Computed values

Crystal, Space group, System, Functional, Ir isomer shift relative to Ir metal [mm/s]
HfIr4Sn6, I-42m, Mössbauer signal from 193Ir nuclei, r²SCAN, -0.64